Q: What does r2SCAN give for Ba2Zn3Al4Si (P-4m2)?
A: The volume-normalised absorption cross-section of a small spherical particle in water over 400–700 nm is 13 μm²/μm³ and the volume-normalised absorption cross-section of a small spherical particle in water over 700–1350 nm is 6.1 μm²/μm³.

Q: What does r2SCAN shifted to the HSE06 gap give for the strontium iridium oxide SrIrO4 (Cmc21, #36)?
A: The refractive index n (λ → ∞) is 2.93, the electronic dielectric constant is 8.60, the 589 nm refractive index is 3.91, the zero-frequency electronic birefringence Δn(0) is 0.528, the optical anisotropy Δn (589 nm) is 1.627 and the absorption threshold for vertical transitions at α = 1 μm⁻¹ is 1.75 eV.

Q: What does r2SCAN give for Sr2In3Ga (Cm)?
A: The elastic tensor component C44 is 28.7 GPa, the elastic tensor component C55 is 21.6 GPa, the elastic tensor component C66 is 28.7 GPa, the elastic tensor component C15 is 0.3 GPa, the elastic tensor component C25 is 8.1 GPa and the elastic tensor component C35 is -3.2 GPa.

Q: What does r2SCAN+rVV10 give for Ag2AsCl5 (P1, #1)?
A: The hole effective mass at 14° from the a axis is 0.54 m_0 and the hole mass along an axis tilted 11° from [1−10] is 1.4 m_0.

Q: What does r2SCAN shifted to the HSE06 gap give for the thallium bismuth fluoride TlBiF6 (P-31c, #163)?
A: The no(589 nm) is 1.70 and the refractive index at 589 nm for light polarized along c is 1.76.

Q: What does HSE06 give for manganese mononitride (F-43m, #216)?
A: The theoretical VBM–CBM gap is 0.0 eV.

Q: What does r2SCAN+rVV10 give for the rubidium scandium chloride Rb3ScCl6 (Fm-3m, #225)?
A: The mean net atomic charge of Rb from Bader analysis is 0.89 e, the mean net atomic charge of Sc from Bader analysis is 2.02 e and the mean net atomic charge of Cl from Bader analysis is -0.78 e.

Q: What does r2SCAN give for the yttrium palladium tin germanide Y3PdSn3Ge2 (P-62m, #189)?
A: The hyperbolic bandwidth is 0.00 eV and the average interband contribution to Im(ε) in the 800–2500 nm range is 37.